Calculated properties

- Ni₂SbAsO₈ [Imm2]: mBEEF density of states within about 0.4 eV of the Fermi level 0.113 states/eV per atom, spin polarisation near the Fermi level 97.10 %, largest spin moment on one atom 1.048 μB